{"compound": "Si2N2O-covered Si(001)", "system": "Si atom (bonded to 1 H at 1.43 Å, 1 O at 1.67 Å and 2 N at 1.71 to 1.75 Å; 3.4 Å into the amorphous Si2N2O from the interface) in a stack", "method": "r²SCAN ΔSCF on HSE06 geometries", "remark": "atoms' shifts narrowly missed their lab check; one small model of the interface; the frozen core made Si's shifts 12% too large in test molecules; includes this model's interface dipole", "ΔEB(Si 2p) referenced to the average line position inside the silicon [eV]": 2.51}
{"compound": "HfO2/SiO2 (IL)/Si(001)", "system": "Si atom (bonded to 1 O at 1.64 Å and 3 Si at 2.38 to 2.47 Å; 1.3 Å from the defect's centre; 0.2 Å into the Si from the Si/SiO2 interface at the channel's lower face) at an O vacancy (charge 0; 0.9 Å into the amorphous SiO2 from the Si/SiO2 interface at the channel's lower face) in a stack", "method": "HSE06 ΔSCF", "remark": "atoms' shifts narrowly missed their lab check; one small model of the interface; the frozen core made Si's shifts 12% too large in test molecules", "ΔBE(Si 2p) vs. the interior mean of defect-free Si [eV]": 1.15}
{"compound": "diamond cubic Si", "space_group": "Fd-3m", "system": "Ga on Si's site next to interstitial Li, charge 0, atom: Si with 3 Si at 2.35 to 2.38 Å, 1 Ga at 2.43 Å and 1 Li at 2.70 Å, 2.4 Å from the defect", "method": "HSE06 ΔSCF on r²SCAN geometries", "remark": "such values missed their lab check; one k-point can split like atoms by about 0.3 eV; the frozen core may make Si's shifts 10 to 20% too large", "Si 2p core-electron binding energy shift (ΔCEBE) relative to the pristine lattice [eV]": -0.28}
{"compound": "(001)Si/SiO2 structure (model no. 3)", "system": "Si atom (bonded to 1 F at 1.61 Å and 3 Si at 2.36 to 2.42 Å; bonded to the added F; 0.8 Å into the Si from the interface) at a Si dangling bond (backed by three Si) with added F (charge 0; 0.1 Å into the Si from the interface) in a stack", "method": "r²SCAN ΔSCF on HSE06 geometries", "remark": "atoms' shifts narrowly missed their lab check; one small model of the interface; the frozen core made Si's shifts 12% too large in test molecules", "ΔBE(Si 2p) vs. the interior mean of defect-free Si [eV]": 1.23}